Relaxed structures from a DFT study of these cases:
- MoCl5 adsorbed on hydroxylated rutile SnO2(110), with 4.7 terminal OH and 4.7 bridging OH per nm²
- the reaction O-H* + MoCl5 → O-MoCl4* + HCl on hydroxylated rutile SnO2(110), with 4.7 terminal OH and 4.7 bridging OH per nm²

They can include metastable forms and reference structures, such as a clean host or a free molecule. Learned potentials proposed many of the starting structures, and made any amorphous part.

A slab (Cl5H24MoO108Sn48, net moment 1 μB), relaxed in r2SCAN+rVV10 with the first 90 atoms held:
186
Lattice="11.7086 0 0 4.0184 10.9974 0 0 0 35" pbc="T T F"
H 0.828 0.143 6.003
H 3.453 1.976 6.006
H 6.062 3.806 6
H 8.692 5.643 6.003
H 11.317 7.475 6.007
H 13.927 9.304 6.001
O 2.922 1.295 6.444
O 5.537 3.125 6.444
O 8.164 4.962 6.444
O 10.786 6.794 6.445
O 13.402 8.622 6.445
O 4.319 10.459 6.444
H 6.565 1.755 6.693
H 9.187 3.588 6.692
H 11.807 5.422 6.694
H 2.718 7.256 6.695
H 5.341 9.089 6.694
H 7.963 10.921 6.693
O 7.095 1.01 7.107
O 9.716 2.843 7.107
O 12.337 4.676 7.109
O 3.249 6.51 7.108
O 5.871 8.343 7.108
O 8.492 10.176 7.108
O 9.669 0.12 8.24
O 12.29 1.953 8.241
O 3.202 3.786 8.242
O 5.824 5.618 8.24
O 8.445 7.452 8.241
O 11.066 9.284 8.242
Sn 2.659 1.777 8.392
Sn 5.279 3.61 8.392
Sn 7.901 5.443 8.391
Sn 10.522 7.275 8.392
Sn 13.143 9.109 8.392
Sn 4.056 10.942 8.392
Sn 8.5 1.793 8.464
Sn 11.122 3.626 8.466
Sn 2.034 5.459 8.466
Sn 4.655 7.292 8.465
Sn 7.277 9.125 8.466
Sn 9.898 10.958 8.466
O 4.719 1.633 8.638
O 7.339 3.466 8.635
O 9.961 5.299 8.638
O 12.582 7.132 8.638
O 3.494 8.965 8.635
O 6.116 10.798 8.637
O 7.262 0.776 9.745
O 9.883 2.609 9.745
O 12.504 4.442 9.746
O 3.417 6.274 9.746
O 6.038 8.107 9.745
O 8.659 9.94 9.746
O 11.658 0.071 10.449
O 2.571 1.904 10.45
O 5.192 3.738 10.449
O 7.813 5.57 10.449
O 10.434 7.403 10.45
O 13.056 9.236 10.45
Sn 1.314 0.911 11.747
O 5.114 1.058 11.712
Sn 3.936 2.744 11.747
O 7.735 2.891 11.712
Sn 6.556 4.577 11.747
O 10.356 4.724 11.713
Sn 9.178 6.41 11.747
O 12.977 6.557 11.713
Sn 11.799 8.243 11.747
O 3.89 8.39 11.713
Sn 14.42 10.076 11.748
O 6.511 10.223 11.714
Sn 7.173 0.904 11.802
Sn 9.794 2.737 11.802
Sn 12.415 4.57 11.802
Sn 3.328 6.403 11.802
Sn 5.949 8.236 11.802
Sn 8.57 10.069 11.802
O 9.226 0.759 11.857
O 11.847 2.592 11.857
O 2.76 4.425 11.858
O 5.381 6.258 11.858
O 8.002 8.091 11.858
O 10.623 9.924 11.857
O 2.657 1.782 13.054
O 5.278 3.615 13.054
O 7.899 5.448 13.054
O 10.52 7.28 13.054
O 13.141 9.114 13.054
O 4.054 10.947 13.054
O 7.121 0.976 13.847
O 9.743 2.81 13.847
O 12.366 4.643 13.847
O 3.278 6.475 13.848
O 5.899 8.308 13.848
O 8.52 10.141 13.848
O 9.642 0.165 15.043
O 12.263 1.998 15.042
O 3.175 3.831 15.043
O 5.797 5.664 15.045
O 8.417 7.497 15.043
O 11.038 9.329 15.044
Sn 11.695 0.02 15.1
Sn 2.607 1.852 15.099
Sn 5.228 3.686 15.099
Sn 7.85 5.519 15.101
Sn 10.47 7.351 15.101
Sn 13.092 9.184 15.1
Sn 5.844 0.013 15.156
O 4.667 1.699 15.189
Sn 8.465 1.846 15.152
O 7.288 3.533 15.191
Sn 11.088 3.679 15.152
O 9.908 5.364 15.19
Sn 13.708 5.512 15.155
O 12.53 7.197 15.191
Sn 4.621 7.345 15.154
O 3.442 9.03 15.19
Sn 7.242 9.178 15.156
O 6.064 10.863 15.189
O 7.212 0.85 16.449
O 9.833 2.683 16.448
O 12.451 4.519 16.452
O 3.367 6.348 16.452
O 5.986 8.182 16.454
O 8.607 10.013 16.454
O 11.609 0.145 17.155
O 2.519 1.978 17.155
O 5.139 3.816 17.155
O 7.763 5.65 17.16
O 10.38 7.476 17.159
O 13.005 9.309 17.156
O 5.064 1.123 18.253
O 7.685 2.953 18.256
O 10.304 4.786 18.271
O 12.927 6.62 18.266
O 3.836 8.449 18.263
O 6.462 10.286 18.269
Sn 1.282 0.962 18.438
Sn 3.902 2.793 18.434
Sn 6.525 4.624 18.432
Sn 9.144 6.461 18.446
Sn 11.766 8.293 18.435
Sn 14.388 10.125 18.434
Sn 7.122 0.977 18.507
Sn 9.746 2.805 18.5
Sn 12.364 4.643 18.51
Sn 3.278 6.473 18.508
Sn 5.898 8.31 18.512
Sn 8.521 10.143 18.513
O 9.198 0.799 18.655
O 11.822 2.635 18.657
O 2.734 4.466 18.658
O 5.357 6.3 18.672
O 7.974 8.135 18.674
O 10.598 9.966 18.659
O 2.686 1.748 19.793
O 5.31 3.574 19.792
O 7.935 5.392 19.799
O 10.554 7.246 19.794
O 13.171 9.077 19.794
O 4.08 10.913 19.791
H 3.221 1.003 20.208
H 5.843 2.824 20.202
H 8.474 4.639 20.194
H 11.078 6.505 20.22
H 13.699 8.334 20.211
H 4.612 10.164 20.204
O 9.483 3.272 20.449
O 6.86 1.468 20.453
O 12.118 5.127 20.461
O 3.015 6.936 20.463
O 5.604 8.809 20.451
O 8.282 10.67 20.451
H 6.321 0.794 20.893
H 8.952 2.593 20.89
H 11.599 4.445 20.91
H 2.45 6.268 20.88
H 5.064 8.135 20.889
H 7.823 9.98 20.952
Cl 5.615 5.903 22.234
Cl 8.206 7.896 22.358
Cl 9.317 5.016 23.073
Mo 7.399 6.082 23.537
Cl 6.757 4.266 24.802
Cl 7.334 7.351 25.376

A slab (Cl4H23MoO108Sn48, net moment 1 μB), relaxed in r2SCAN+rVV10 with the first 90 atoms held:
184
Lattice="11.7086 0 0 4.0184 10.9974 0 0 0 35" pbc="T T F"
H 0.828 0.143 6.003
H 3.453 1.976 6.006
H 6.062 3.806 6
H 8.692 5.643 6.003
H 11.317 7.475 6.007
H 13.927 9.304 6.001
O 2.922 1.295 6.444
O 5.537 3.125 6.444
O 8.164 4.962 6.444
O 10.786 6.794 6.445
O 13.402 8.622 6.445
O 4.319 10.459 6.444
H 6.565 1.755 6.693
H 9.187 3.588 6.692
H 11.807 5.422 6.694
H 2.718 7.256 6.695
H 5.341 9.089 6.694
H 7.963 10.921 6.693
O 7.095 1.01 7.107
O 9.716 2.843 7.107
O 12.337 4.676 7.109
O 3.249 6.51 7.108
O 5.871 8.343 7.108
O 8.492 10.176 7.108
O 9.669 0.12 8.24
O 12.29 1.953 8.241
O 3.202 3.786 8.242
O 5.824 5.619 8.24
O 8.445 7.452 8.241
O 11.066 9.284 8.242
Sn 2.659 1.777 8.392
Sn 5.279 3.61 8.392
Sn 7.901 5.443 8.391
Sn 10.522 7.275 8.392
Sn 13.143 9.109 8.392
Sn 4.056 10.942 8.392
Sn 8.5 1.793 8.464
Sn 11.122 3.626 8.466
Sn 2.034 5.459 8.466
Sn 4.655 7.292 8.465
Sn 7.277 9.125 8.466
Sn 9.898 10.958 8.466
O 4.719 1.633 8.638
O 7.339 3.466 8.635
O 9.961 5.299 8.638
O 12.582 7.132 8.639
O 3.494 8.965 8.635
O 6.116 10.798 8.637
O 7.262 0.776 9.745
O 9.883 2.609 9.745
O 12.504 4.442 9.746
O 3.417 6.274 9.745
O 6.038 8.107 9.745
O 8.659 9.94 9.746
O 11.658 0.071 10.449
O 2.571 1.904 10.45
O 5.192 3.738 10.449
O 7.813 5.571 10.449
O 10.434 7.403 10.45
O 13.055 9.236 10.45
Sn 1.314 0.911 11.747
O 5.114 1.058 11.712
Sn 3.936 2.744 11.747
O 7.735 2.891 11.712
Sn 6.556 4.577 11.747
O 10.356 4.724 11.713
Sn 9.178 6.41 11.747
O 12.977 6.557 11.713
Sn 11.799 8.243 11.747
O 3.89 8.39 11.713
Sn 14.42 10.076 11.748
O 6.511 10.223 11.714
Sn 7.173 0.905 11.802
Sn 9.794 2.737 11.802
Sn 12.415 4.57 11.802
Sn 3.328 6.403 11.802
Sn 5.949 8.236 11.802
Sn 8.57 10.069 11.802
O 9.226 0.759 11.857
O 11.847 2.592 11.857
O 2.76 4.425 11.857
O 5.381 6.258 11.858
O 8.002 8.091 11.858
O 10.623 9.924 11.857
O 2.657 1.782 13.054
O 5.278 3.615 13.054
O 7.899 5.448 13.054
O 10.52 7.281 13.055
O 13.141 9.114 13.055
O 4.054 10.947 13.054
O 7.125 0.97 13.848
O 9.746 2.806 13.846
O 12.37 4.638 13.849
O 3.273 6.468 13.849
O 5.897 8.307 13.841
O 8.528 10.144 13.847
O 5.797 5.665 15.043
O 8.416 7.496 15.038
Sn 11.699 0.015 15.109
O 9.649 0.162 15.058
Sn 2.608 1.851 15.103
O 12.264 1.991 15.055
Sn 5.231 3.684 15.099
O 3.176 3.831 15.058
Sn 7.851 5.517 15.101
Sn 4.616 7.339 15.139
Sn 10.47 7.348 15.101
Sn 7.248 9.179 15.132
Sn 13.094 9.182 15.099
O 11.038 9.328 15.057
Sn 5.844 0.013 15.166
O 4.665 1.698 15.183
Sn 8.468 1.845 15.153
O 7.29 3.532 15.186
Sn 11.088 3.677 15.152
O 9.908 5.362 15.187
Sn 13.707 5.513 15.168
O 12.528 7.197 15.184
O 3.447 9.028 15.188
O 6.066 10.859 15.191
O 7.21 0.855 16.445
O 9.837 2.678 16.448
O 12.451 4.513 16.448
O 5.981 8.198 16.427
O 3.365 6.376 16.464
O 8.582 10.015 16.46
O 11.64 0.107 17.184
O 2.529 1.946 17.164
O 5.146 3.815 17.15
O 7.757 5.658 17.157
O 10.372 7.471 17.156
O 13.035 9.28 17.152
O 5.057 1.117 18.22
O 7.691 2.956 18.248
O 12.924 6.612 18.234
O 10.304 4.778 18.261
Sn 3.912 2.79 18.431
Sn 6.531 4.619 18.436
Sn 9.149 6.447 18.446
Sn 11.77 8.28 18.428
O 3.882 8.465 18.372
Sn 14.374 10.121 18.449
O 6.447 10.257 18.4
Sn 1.287 0.966 18.462
Sn 7.114 0.981 18.502
Sn 9.748 2.798 18.509
Sn 12.364 4.643 18.506
Sn 3.277 6.468 18.532
Sn 5.915 8.28 18.45
Sn 8.538 10.135 18.524
O 9.179 0.795 18.626
O 11.831 2.643 18.638
O 2.735 4.454 18.634
O 5.364 6.302 18.64
O 10.615 9.958 18.606
O 7.965 8.126 18.677
O 11.669 0.039 19.767
O 2.691 1.754 19.806
O 5.314 3.571 19.784
O 7.928 5.405 19.795
O 10.549 7.246 19.79
O 13.164 9.065 19.789
H 5.851 2.823 20.198
H 8.454 4.666 20.223
H 11.076 6.508 20.222
H 13.689 8.331 20.236
H 3.205 1.044 20.277
O 6.835 1.467 20.439
O 12.115 5.139 20.449
O 8.461 10.696 20.446
O 9.496 3.278 20.452
O 2.949 6.898 20.456
O 5.742 8.462 20.564
H 4.001 10.805 20.719
H 6.234 0.811 20.832
H 8.982 2.601 20.915
H 11.615 4.457 20.92
H 2.388 6.222 20.866
H 8.357 9.986 21.099
Mo 5.732 8.777 22.253
Cl 3.492 9.527 22.429
Cl 7.981 8.262 22.641
Cl 6.262 10.949 22.792
Cl 5.16 7.03 23.576

A slab (Cl5H24MoO108Sn48, net moment 1 μB), relaxed in r2SCAN+rVV10 with the first 90 atoms held:
186
Lattice="11.7086 0 0 4.0184 10.9974 0 0 0 35" pbc="T T F"
H 0.828 0.143 6.003
H 3.453 1.976 6.006
H 6.062 3.806 6
H 8.692 5.643 6.003
H 11.317 7.475 6.007
H 13.927 9.304 6.001
O 2.922 1.295 6.444
O 5.537 3.125 6.444
O 8.164 4.962 6.444
O 10.786 6.794 6.445
O 13.402 8.622 6.445
O 4.319 10.459 6.444
H 6.565 1.755 6.693
H 9.187 3.588 6.692
H 11.807 5.422 6.694
H 2.718 7.256 6.695
H 5.341 9.089 6.694
H 7.963 10.921 6.693
O 7.095 1.01 7.107
O 9.716 2.843 7.107
O 12.337 4.676 7.109
O 3.249 6.51 7.108
O 5.871 8.343 7.108
O 8.492 10.176 7.108
O 9.669 0.12 8.24
O 12.29 1.953 8.241
O 3.202 3.786 8.242
O 5.824 5.619 8.24
O 8.445 7.452 8.241
O 11.066 9.284 8.242
Sn 2.659 1.777 8.392
Sn 5.279 3.61 8.392
Sn 7.901 5.443 8.391
Sn 10.522 7.275 8.392
Sn 13.143 9.109 8.392
Sn 4.056 10.942 8.392
Sn 8.5 1.793 8.464
Sn 11.122 3.626 8.466
Sn 2.034 5.459 8.466
Sn 4.655 7.292 8.465
Sn 7.277 9.125 8.466
Sn 9.898 10.958 8.466
O 4.719 1.633 8.638
O 7.339 3.466 8.635
O 9.961 5.299 8.638
O 12.582 7.132 8.639
O 3.494 8.965 8.635
O 6.116 10.798 8.637
O 7.262 0.776 9.745
O 9.883 2.609 9.745
O 12.504 4.442 9.746
O 3.417 6.274 9.745
O 6.038 8.107 9.745
O 8.659 9.94 9.746
O 11.658 0.071 10.449
O 2.571 1.904 10.45
O 5.192 3.738 10.449
O 7.813 5.571 10.449
O 10.434 7.403 10.45
O 13.055 9.236 10.45
Sn 1.314 0.911 11.747
O 5.114 1.058 11.712
Sn 3.936 2.744 11.747
O 7.735 2.891 11.712
Sn 6.556 4.577 11.747
O 10.356 4.724 11.713
Sn 9.178 6.41 11.747
O 12.977 6.557 11.713
Sn 11.799 8.243 11.747
O 3.89 8.39 11.713
Sn 14.42 10.076 11.748
O 6.511 10.223 11.714
Sn 7.173 0.905 11.802
Sn 9.794 2.737 11.802
Sn 12.415 4.57 11.802
Sn 3.328 6.403 11.802
Sn 5.949 8.236 11.802
Sn 8.57 10.069 11.802
O 9.226 0.759 11.857
O 11.847 2.592 11.857
O 2.76 4.425 11.857
O 5.381 6.258 11.858
O 8.002 8.091 11.858
O 10.623 9.924 11.857
O 2.657 1.782 13.054
O 5.278 3.615 13.054
O 7.899 5.448 13.054
O 10.52 7.281 13.055
O 13.141 9.114 13.055
O 4.054 10.947 13.054
O 7.128 0.965 13.848
O 9.748 2.8 13.846
O 12.366 4.632 13.843
O 3.28 6.47 13.84
O 5.909 8.306 13.846
O 8.527 10.134 13.851
O 5.799 5.666 15.043
Sn 11.7 0.013 15.111
O 9.65 0.16 15.067
Sn 2.609 1.846 15.1
O 12.263 1.992 15.061
Sn 5.234 3.683 15.097
O 3.175 3.829 15.055
Sn 7.852 5.514 15.105
Sn 13.708 5.508 15.138
Sn 4.627 7.345 15.131
Sn 10.472 7.346 15.103
O 8.417 7.493 15.057
Sn 13.096 9.18 15.104
O 11.042 9.323 15.069
Sn 5.843 0.01 15.167
O 4.667 1.698 15.177
Sn 8.469 1.843 15.157
O 7.291 3.531 15.177
Sn 11.085 3.675 15.153
O 9.909 5.361 15.182
O 12.532 7.194 15.183
O 3.447 9.025 15.182
Sn 7.246 9.176 15.158
O 6.065 10.856 15.182
O 7.216 0.85 16.441
O 12.44 4.545 16.44
O 3.356 6.381 16.43
O 9.833 2.696 16.453
O 5.957 8.203 16.459
O 8.587 10.014 16.461
O 5.159 3.816 17.143
O 11.651 0.08 17.183
O 2.531 1.934 17.151
O 7.766 5.641 17.163
O 10.404 7.435 17.164
O 13.056 9.255 17.168
O 5.073 1.108 18.195
O 7.695 2.949 18.248
O 10.328 4.788 18.31
O 12.964 6.62 18.338
Sn 3.929 2.768 18.407
Sn 11.772 8.281 18.435
O 6.454 10.259 18.378
Sn 1.298 0.958 18.464
Sn 7.125 0.969 18.502
Sn 9.75 2.8 18.52
O 2.745 4.436 18.543
Sn 6.538 4.606 18.45
Sn 12.378 4.624 18.493
Sn 3.299 6.429 18.465
Sn 9.147 6.447 18.454
Sn 5.909 8.283 18.509
O 3.835 8.417 18.453
Sn 8.536 10.134 18.533
Sn 14.384 10.125 18.463
O 9.194 0.803 18.596
O 11.836 2.639 18.618
O 5.349 6.282 18.645
O 10.612 9.949 18.577
O 7.977 8.121 18.653
O 11.671 0.062 19.772
O 2.697 1.78 19.786
O 5.306 3.558 19.776
O 7.933 5.402 19.795
O 10.552 7.259 19.802
O 13.084 9.189 19.783
H 5.839 2.816 20.205
H 8.452 4.67 20.243
H 3.186 1.078 20.295
H 11.056 6.555 20.276
O 6.84 1.45 20.433
O 8.481 10.719 20.438
O 9.498 3.273 20.459
O 12.285 5.096 20.469
O 2.922 6.409 20.537
O 5.725 8.504 20.526
H 13.513 8.812 20.584
H 4.202 10.754 20.675
H 6.237 0.796 20.826
H 2.142 5.83 20.756
H 8.997 2.591 20.929
H 11.891 4.396 21.007
H 8.27 10.025 21.089
H 3.678 6.289 21.197
Cl 14.951 9.045 22.203
Cl 5.253 6.174 22.302
Mo 5.655 8.578 22.31
Cl 5.909 10.938 22.35
Cl 7.981 8.254 22.462
Cl 5.444 8.495 24.589

A slab (H24O108Sn48), relaxed in r2SCAN+rVV10 with the first 90 atoms held:
180
Lattice="11.7086 0 0 4.0184 10.9974 0 0 0 35" pbc="T T F"
H 0.828 0.143 6.003
H 3.453 1.976 6.006
H 6.062 3.806 6
H 8.692 5.643 6.003
H 11.317 7.475 6.007
H 13.927 9.304 6.001
O 2.922 1.295 6.444
O 5.537 3.125 6.444
O 8.164 4.962 6.444
O 10.786 6.794 6.445
O 13.402 8.622 6.445
O 4.319 10.459 6.444
H 6.565 1.755 6.693
H 9.187 3.588 6.692
H 11.807 5.422 6.694
H 2.718 7.256 6.695
H 5.341 9.089 6.694
H 7.963 10.921 6.693
O 7.095 1.01 7.107
O 9.716 2.843 7.107
O 12.337 4.676 7.109
O 3.249 6.51 7.108
O 5.871 8.343 7.108
O 8.492 10.176 7.108
O 9.669 0.12 8.24
O 12.29 1.953 8.241
O 3.202 3.786 8.242
O 5.824 5.619 8.24
O 8.445 7.452 8.241
O 11.066 9.284 8.242
Sn 2.659 1.777 8.392
Sn 5.279 3.61 8.392
Sn 7.901 5.443 8.391
Sn 10.522 7.275 8.392
Sn 13.143 9.109 8.392
Sn 4.056 10.942 8.392
Sn 8.5 1.793 8.464
Sn 11.122 3.626 8.466
Sn 2.034 5.459 8.466
Sn 4.655 7.292 8.465
Sn 7.277 9.125 8.466
Sn 9.898 10.958 8.466
O 4.719 1.633 8.638
O 7.339 3.466 8.635
O 9.961 5.299 8.638
O 12.582 7.132 8.639
O 3.494 8.965 8.635
O 6.116 10.798 8.637
O 7.262 0.776 9.745
O 9.883 2.609 9.745
O 12.504 4.442 9.746
O 3.417 6.274 9.745
O 6.038 8.107 9.745
O 8.659 9.94 9.746
O 11.658 0.071 10.449
O 2.571 1.904 10.45
O 5.192 3.738 10.449
O 7.813 5.571 10.449
O 10.434 7.403 10.45
O 13.055 9.236 10.45
Sn 1.314 0.911 11.747
O 5.114 1.058 11.712
Sn 3.936 2.744 11.747
O 7.735 2.891 11.712
Sn 6.556 4.577 11.747
O 10.356 4.724 11.713
Sn 9.178 6.41 11.747
O 12.977 6.557 11.713
Sn 11.799 8.243 11.747
O 3.89 8.39 11.713
Sn 14.42 10.076 11.748
O 6.511 10.223 11.714
Sn 7.173 0.905 11.802
Sn 9.794 2.737 11.802
Sn 12.415 4.57 11.802
Sn 3.328 6.403 11.802
Sn 5.949 8.236 11.802
Sn 8.57 10.069 11.802
O 9.226 0.759 11.857
O 11.847 2.592 11.857
O 2.76 4.425 11.857
O 5.381 6.258 11.858
O 8.002 8.091 11.858
O 10.623 9.924 11.857
O 2.657 1.782 13.054
O 5.278 3.615 13.054
O 7.899 5.448 13.054
O 10.52 7.281 13.055
O 13.141 9.114 13.055
O 4.054 10.947 13.054
O 7.121 0.978 13.846
O 12.353 4.643 13.841
O 3.286 6.471 13.835
O 9.74 2.81 13.85
O 5.918 8.304 13.851
O 8.524 10.124 13.851
O 9.638 0.166 15.037
O 12.261 2.005 15.033
O 5.797 5.661 15.047
Sn 5.844 0.011 15.147
Sn 11.697 0.018 15.1
Sn 2.601 1.844 15.112
Sn 5.228 3.68 15.097
O 3.17 3.828 15.052
Sn 7.851 5.514 15.102
Sn 13.704 5.508 15.115
Sn 4.634 7.35 15.133
Sn 10.474 7.351 15.099
O 8.418 7.493 15.067
Sn 13.102 9.188 15.113
O 11.05 9.327 15.069
O 4.661 1.697 15.195
Sn 8.467 1.845 15.161
O 7.286 3.529 15.188
Sn 11.083 3.675 15.155
O 9.91 5.365 15.192
O 12.537 7.199 15.195
O 3.446 9.021 15.171
Sn 7.239 9.175 15.184
O 6.068 10.858 15.166
O 7.205 0.853 16.445
O 12.444 4.554 16.442
O 3.359 6.356 16.406
O 8.622 10.007 16.45
O 9.826 2.707 16.465
O 5.956 8.179 16.483
O 11.618 0.121 17.121
O 2.488 1.953 17.171
O 5.138 3.806 17.153
O 7.77 5.625 17.161
O 10.42 7.442 17.162
O 13.067 9.3 17.188
O 6.479 10.273 18.232
O 5.067 1.107 18.253
O 7.684 2.954 18.271
O 10.331 4.801 18.347
Sn 3.897 2.758 18.411
Sn 6.525 4.609 18.439
Sn 3.307 6.433 18.414
Sn 9.144 6.457 18.44
O 12.971 6.632 18.363
Sn 11.778 8.312 18.417
O 3.808 8.388 18.424
Sn 1.249 0.916 18.501
Sn 7.121 0.975 18.503
Sn 9.753 2.8 18.532
Sn 12.379 4.633 18.488
Sn 8.517 10.129 18.507
Sn 14.435 10.165 18.504
O 9.175 0.813 18.637
O 2.75 4.459 18.607
O 7.99 8.115 18.631
Sn 5.898 8.316 18.572
O 10.597 9.962 18.638
O 11.83 2.664 18.662
O 5.337 6.269 18.689
O 2.702 1.751 19.807
O 5.288 3.564 19.791
O 7.928 5.402 19.797
O 10.558 7.274 19.798
O 13.092 9.159 19.83
O 4.075 10.92 19.759
H 3.228 1.006 20.221
H 5.815 2.815 20.204
H 8.456 4.652 20.21
H 11.069 6.564 20.248
H 13.547 8.522 20.4
O 6.838 1.448 20.455
O 9.458 3.276 20.475
O 12.341 5.132 20.49
O 5.831 8.587 20.543
O 8.259 10.586 20.458
O 2.855 6.516 20.597
H 13.781 5.884 20.742
H 5.214 9.329 20.657
H 7.688 9.903 20.849
H 6.304 0.763 20.883
H 8.915 2.592 20.893
H 11.982 4.422 21.035
H 3.593 6.277 21.173
